HISS predicts that Cd3Zn2Te5 (space group Cm) has a directionally averaged hole effective mass (harmonic mean) of 0.243 m_0. BEEF-vdW gives Au substituting for Pt (Au_Pt) in Cu3Ag2Pt (space group Cm, no. 8) (1/9 substitution) (remark: doubtful: it includes the strain energy of another functional's geometry) a ΔE_sub of 0.36 eV.